Simulation summary

According to ωB97M-V/C-PCM//B3LYP-D4, the aqueous cleavage of the Si-N bond of SiF3-N(SiH3)2 (a cluster model of silicon nitride) by HF with H3PO4 (3 further explicit waters, etchant at 1 mol/L, its parts already together, associative path) (remark: this method missed its lab check; another of the molecules may react from a side branch more easily; ωB97M-V's Si-N barriers are far below those from measured etch rates) has a ΔG‡(25 °C, largest rise from reactants or any earlier minimum) of 43.0 kJ/mol. At the PBE0-D3(BJ)/SMD//B3LYP-D4 level, the aqueous cleavage of the Si-O bond of Si(CH3)(OH)2-OSiH3 (a cluster model of a low-k organosilicate) by H2O2 (keeping its O-O bond) (extra explicit waters: 3, etchant: 1 M, mechanism: associative, path: alternative to the lowest found) (remark: this method missed its lab check) shows a ΔG‡(25 °C, largest rise from reactants or any earlier minimum) of 96.4 kJ/mol. At the ωB97M-V/SMD//B3LYP-D4 level, the aqueous cleavage of the Si-O bond of SiF3-OAl(OH)2(H2O) (a cluster model of a silicate of Al) by water (helped by H3PO4) (3 further explicit waters, etchant at 1 mol/L, an alternative to the lowest path found, associative path) (remark: this method missed its lab check; the metal has fewer neighbors than in many solids, so may react far more easily than its film; the metal may hold too few waters; forms with a further bridge, which can be much lower, were left out) shows a ΔG‡(25 °C, largest rise from reactants or any earlier minimum) of 51.6 kJ/mol. According to DLPNO-CCSD(T)/CBS//B3LYP-D4 plus ωB97M-V/SMD solvation, Si–Si bond cleavage in the silicon cluster model SiH(OH)2-SiH3 by HF and H3O⁺ in aqueous solution (3 additional explicit water molecules, 1 M preassociated etchant, alternative associative pathway, not the lowest path found) (remark: this method missed its lab check) has a ΔG‡(25 °C, largest rise from reactants or any earlier minimum) of 108.2 kJ/mol. According to DLPNO-CCSD(T)/CBS//B3LYP-D4 plus ωB97M-V/SMD solvation, the aqueous oxidation of the Si-Si bond of SiH(SiH3)(OH)-SiH3 (a cluster model of silicon) by H2O2 with HF (3 further explicit waters, etchant at 1 mol/L, its parts already together, one-step oxidation) (remark: this method missed its lab check) has a ΔG‡(25 °C, largest rise from reactants or any earlier minimum) of 98.4 kJ/mol and a lg(k/s⁻¹) per bond from Eyring theory at 25 °C and c(preassociated etchant) = 1 mol/L of -4.4. According to r2SCAN-D4/SMD//B3LYP-D4, HBr-mediated Al–Sb bond scission in the AlSb model cluster AlCl2(H2O)-SbH2 in water (extra explicit H2O: 3, etchant: 1 mol/L, preassociated, pathway: direct, no adduct) (remark: this method missed its lab check; the metal has fewer neighbors than in many solids, so may react far more easily than its film; the metal may hold too few waters; ωB97M-V's barriers on metals are below measured ones) has a ΔG‡(25 °C, largest rise from reactants or any earlier minimum) of 54.2 kJ/mol and a lg(k/s⁻¹) per bond from Eyring theory at 25 °C and c(preassociated etchant) = 1 mol/L of 3.3. At the PBE0-D3(BJ)/SMD//B3LYP-D4 level, the aqueous cleavage of the In-O bond of In(OH)2(H2O)-OIn(OH)2(H2O) (a cluster model of In2O3) by Cl⁻ (3 further explicit waters, etchant at 1 mol/L, a path on which the metal first binds the new group) (remark: this method missed its lab check; the metal has fewer neighbors than in many solids, so may react far more easily than its film; the metal may hold too few waters; ωB97M-V's barriers on metals are below measured ones; forms with a further bridge, which can be much lower, were left out) shows a ΔG‡(25 °C, largest rise from reactants or any earlier minimum) of 35.4 kJ/mol and a log10 of the per-bond transition state theory rate in s⁻¹ at 25 °C in 1 M etchant of 6.6. According to ωB97M-V/SMD//B3LYP-D4, the aqueous cleavage of the Si-H bond of SiH3-H by F⁻ with NH4⁺ (microsolvated by 3 additional H2O, c(preassociated etchant) = 1 mol/L, associative path) (remark: this method missed its lab check) has a ΔG‡(25 °C, largest rise from reactants or any earlier minimum) of 87.2 kJ/mol and a lg(k/s⁻¹) per bond from Eyring theory at 25 °C and c(preassociated etchant) = 1 mol/L of -2.5. At the PBE0-D3(BJ)/SMD//B3LYP-D4 level, the aqueous cleavage of the Si-Si bond of SiH2(SiH3)-SiH3 (a cluster model of silicon) by water (4 further explicit waters, in pure water, an alternative to the lowest path found, direct path with no adduct) (remark: this method missed its lab check) shows a ΔG‡(25 °C, largest rise from reactants or any earlier minimum) of 122.7 kJ/mol. According to LC-ωPBE-D3(BJ)/SMD//B3LYP-D4, HBr-mediated W–O bond scission in the WO3 model cluster WO2(OH)-OWO2OH in water (1 M pre-complexed etchant, +3 explicit H2O, new metal-ligand bond forms first) (remark: this method missed its lab check; the metal has fewer neighbors than in many solids, so may react far more easily than its film; the metal may hold too few waters; ωB97M-V's barriers on metals are below measured ones; forms with a further bridge, which can be much lower, were left out) has a ΔG‡(25 °C, largest rise from reactants or any earlier minimum) of 57.4 kJ/mol and a lg(k/s⁻¹) per bond from Eyring theory at 25 °C and c(preassociated etchant) = 1 mol/L of 2.7. According to r2SCAN-D4/SMD//B3LYP-D4, Al–N bond cleavage in Al(NH2)2(NH3)-NHAl(NH2)2(NH3) (a cluster model of AlN) by F⁻ in aqueous solution (pathway with the entering group first bound to the metal, at 1 M etchant with 3 more explicit waters) (remark: this method missed its lab check; the metal has fewer neighbors than in many solids, so may react far more easily than its film; the metal may hold too few waters; ωB97M-V's barriers on metals are below measured ones; forms with a further bridge, which can be much lower, were left out) has a ΔG‡(25 °C, largest rise from reactants or any earlier minimum) of 63.8 kJ/mol and a log10 of the per-bond transition state theory rate in s⁻¹ at 25 °C in 1 M etchant of 1.6. At the ωB97M-V/SMD//B3LYP-D4 level, the aqueous-phase cleavage by HCl of the Ti-N bond in the nitrogen-rich titanium nitride cluster model Ti(NH2)3-NHTi(NH2)3 (extra explicit H2O: 3, etchant: 1 mol/L, preassociated, pathway: direct, no adduct) (remark: this method missed its lab check; the metal has fewer neighbors than in many solids, so may react far more easily than its film; the metal may hold too few waters; ωB97M-V's barriers on metals are below measured ones; forms with a further bridge, which can be much lower, were left out) shows a ΔG‡(25 °C, largest rise from reactants or any earlier minimum) of 71.6 kJ/mol and a lg(k/s⁻¹) per bond from Eyring theory at 25 °C and c(preassociated etchant) = 1 mol/L of 0.3. According to ωB97M-V/SMD//B3LYP-D4, neutral In–N bond hydrolysis in InF2(H2O)–NHIn(OH)2(H2O) (InN cluster model) in water (model with 3 extra explicit waters, bond hydrolysis in pure water) (remark: this method missed its lab check; the metal has fewer neighbors than in many solids, so may react far more easily than its film; the metal may hold too few waters; ωB97M-V's barriers on metals are below measured ones; forms with a further bridge, which can be much lower, were left out) has a ΔG‡(25 °C, largest rise from reactants or any earlier minimum) of 68.7 kJ/mol and a log10(k_Eyring/s⁻¹) per bond at 25 °C in pure water of 0.8. At the DLPNO-CCSD(T)/CBS//B3LYP-D4 plus ωB97M-V/SMD solvation level, Si–H oxidation in Si(SiH3)F2–H (Si model cluster) by ClO⁻(aq) (extra explicit H2O: 3, etchant: 1 mol/L, reaction type: multistep oxidation) (remark: this method missed its lab check; only the oxidant's O transfer was searched, and its Cl transfer may be much faster) shows a ΔG‡(25 °C, largest rise from reactants or any earlier minimum) of 45.9 kJ/mol and a log10 of the per-bond transition state theory rate in s⁻¹ at 25 °C in 1 M etchant of 4.7. According to ωB97M-V/C-PCM//B3LYP-D4, the aqueous cleavage of the Si-N bond of Si(NH2)3-NH2 (a cluster model of silicon nitride) by HF (4 further explicit waters, etchant at 1 mol/L, associative path) (remark: this method missed its lab check; ωB97M-V's Si-N barriers are far below those from measured etch rates) has a ΔG‡(25 °C, largest rise from reactants or any earlier minimum) of 23.1 kJ/mol and a log10 of the per-bond transition state theory rate in s⁻¹ at 25 °C in 1 M etchant of 8.7. At the PBE0-D3(BJ)/SMD//B3LYP-D4 level, Ti–N bond cleavage in TiF3-NHTi(OH)3 (a cluster model of an oxidized titanium nitride surface) by OH⁻ in aqueous solution (reactants plus 3 explicit H2O, etchant conc. 1 M, hydrolysis route) (remark: this method missed its lab check; rough, as its top isn't a saddle; the metal has fewer neighbors than in many solids, so may react far more easily than its film; the metal may hold too few waters; ωB97M-V's barriers on metals are below measured ones; forms with a further bridge, which can be much lower, were left out) shows a ΔG‡(25 °C, largest rise from reactants or any earlier minimum) of 17.8 kJ/mol and a log10 of the per-bond transition state theory rate in s⁻¹ at 25 °C in 1 M etchant of 9.7. According to LC-ωPBE-D3(BJ)/SMD//B3LYP-D4, the aqueous cleavage of the Si-O bond of SiF3-OZr(OH)3 (a cluster model of a silicate of Zr) by F⁻ (3 further explicit waters, etchant at 1 mol/L, an alternative to the lowest path found, associative path) (remark: this method missed its lab check; the metal has fewer neighbors than in many solids, so may react far more easily than its film; the metal may hold too few waters; forms with a further bridge, which can be much lower, were left out) has a ΔG‡(25 °C, largest rise from reactants or any earlier minimum) of 45.5 kJ/mol. At the ωB97M-V/SMD//B3LYP-D4 level, aqueous-phase oxidative attack of H2O2 on the Ge–Ge bond of a Ge(GeH3)(OH)F-GeH3 cluster representing germanium (extra explicit H2O: 3, etchant: 1 mol/L, reaction type: multistep oxidation) (remark: this method missed its lab check; ωB97M-V's barriers for Ge and SiGe are far above those from measured etch rates) shows a ΔG‡(25 °C, largest rise from reactants or any earlier minimum) of 119.1 kJ/mol, a log10 of the per-bond transition state theory rate in s⁻¹ at 25 °C in 1 M etchant of -8.1 and a log10 of the bimolecular Eyring rate constant per bond (L mol⁻¹ s⁻¹, 25 °C, dilute limit) of -8.1. According to DLPNO-CCSD(T)/CBS//B3LYP-D4 plus ωB97M-V/SMD solvation, cleavage of the Si–O bond in Si(CH3)(OH)2-OSiH3, a molecular model of low-k organosilicate glass, by the OH⁻ ion in water (with 2 extra explicit water molecules and 1 M etchant, via an associative route) (remark: this method missed its lab check) has a ΔG‡(25 °C, largest rise from reactants or any earlier minimum) of 58.5 kJ/mol and a log10 of the per-bond transition state theory rate in s⁻¹ at 25 °C in 1 M etchant of 2.5. According to r2SCAN-D4/SMD//B3LYP-D4, H3O⁺-assisted hydrolysis of ScCl2(H2O)–NHSc(OH)2(H2O) (a cluster mimicking ScN) at the Sc–N bond in water (reactants plus 3 explicit H2O, etchant conc. 1 M, hydrolysis route) (remark: this method missed its lab check; the metal has fewer neighbors than in many solids, so may react far more easily than its film; the metal may hold too few waters; ωB97M-V's barriers on metals are below measured ones; forms with a further bridge, which can be much lower, were left out) has a ΔG‡(25 °C, largest rise from reactants or any earlier minimum) of 56.3 kJ/mol and a log10 of the per-bond transition state theory rate in s⁻¹ at 25 °C in 1 M etchant of 2.9. According to ωB97M-V/C-PCM//B3LYP-D4, Si-Ge bond oxidation in an aqueous medium with H2O2 as the oxidizing agent (SiGe represented by a Si(OH)3-Ge(GeH3)3 cluster) (extra explicit H2O: 3, etchant: 1 mol/L, reaction type: multistep oxidation) (remark: this method missed its lab check; ωB97M-V's barriers for Ge and SiGe are far above those from measured etch rates) has a ΔG‡(25 °C, largest rise from reactants or any earlier minimum) of 85.1 kJ/mol and a log10 of the per-bond transition state theory rate in s⁻¹ at 25 °C in 1 M etchant of -2.1. At the ωB97M-V/SMD//B3LYP-D4 level, aqueous Si-Si bond cleavage of Si(OH)2-Si by water with H3PO4 assisting, ten-atom silicon cage capped with H, edge site, as on the (100) face (cluster model) (with 3 extra explicit water molecules and 1 M etchant, via an associative route) (remark: this method missed its lab check) shows a ΔG‡(25 °C, largest rise from reactants or any earlier minimum) of 86.2 kJ/mol, a log10 of the per-bond transition state theory rate in s⁻¹ at 25 °C in 1 M etchant of -2.3 and a log10 of the bimolecular Eyring rate constant per bond (L mol⁻¹ s⁻¹, 25 °C, dilute limit) of -2.3. According to PBE0-D3(BJ)/SMD//B3LYP-D4, the aqueous oxidation of the Si-P bond of SiH2(OH)-PH2 (a cluster model of phosphorus-doped silicon) by ClO⁻ (3 further explicit waters, etchant at 1 mol/L, multistep oxidation) (remark: this method missed its lab check; only the oxidant's O transfer was searched, and its Cl transfer may be much faster) has a ΔG‡(25 °C, largest rise from reactants or any earlier minimum) of 37.8 kJ/mol and a log10 of the per-bond transition state theory rate in s⁻¹ at 25 °C in 1 M etchant of 6.2. At the ωB97M-V/SMD//B3LYP-D4 level, the Si(GeH3)3-GeH3 + OH⁻ + N(CH3)4⁺ reaction (aqueous, Si-Ge cleavage, SiGe cluster model) (microsolvated by 3 additional H2O, c(preassociated etchant) = 1 mol/L, associative path) (remark: this method missed its lab check; ωB97M-V's barriers for Ge and SiGe are far above those from measured etch rates) shows a ΔG‡(25 °C, largest rise from reactants or any earlier minimum) of 44.1 kJ/mol and a lg(k/s⁻¹) per bond from Eyring theory at 25 °C and c(preassociated etchant) = 1 mol/L of 5.1.